{"formula": "C18H9BBrF2N3", "sg": "P-1, #2", "xc": "r2SCAN+rVV10", "electric field gradient V_zz at B [×10²¹ V/m²]": -0.35, "electric field gradient asymmetry η at the boron nucleus": 0.30, "B quadrupolar coupling magnitude [MHz]": 0.341, "highest NQR transition frequency for B [MHz]": 0.173, "electric field gradient V_zz at Br [×10²¹ V/m²]": 73.6, "electric field gradient asymmetry η at the bromine nucleus": 0.08}
{"formula": "KCu2NbSe4", "sg": "Ama2, #40", "xc": "r2SCAN+rVV10", "electric field gradient V_zz at K [×10²¹ V/m²]": -0.57, "electric field gradient asymmetry η at the potassium nucleus": 0.15, "K quadrupolar coupling magnitude [MHz]": 0.827, "highest NQR transition frequency for K [MHz]": 0.415, "electric field gradient V_zz at Nb [×10²¹ V/m²]": -2.76, "electric field gradient asymmetry η at the niobium nucleus": 0.18}
{"formula": "CsRbGeI4", "sg": "I4mm", "xc": "r2SCAN+rVV10", "electric field gradient V_zz at Cs [×10²¹ V/m²]": -0.82, "electric field gradient asymmetry η at the cesium nucleus": 0.00, "Cs quadrupolar coupling magnitude [MHz]": 0.068, "highest NQR transition frequency for Cs [MHz]": 0.015, "electric field gradient V_zz at Rb [×10²¹ V/m²]": -1.05, "electric field gradient asymmetry η at the rubidium nucleus": 0.00}
{"formula": "lead bromocarbonate", "sg": "P4/mbm, #127", "xc": "r²SCAN", "electric field gradient V_zz at Pb [×10²¹ V/m²]": -19.7, "electric field gradient asymmetry η at the lead nucleus": 0.22, "electric field gradient V_zz at C [×10²¹ V/m²]": 2.85, "electric field gradient asymmetry η at the carbon nucleus": 0.21}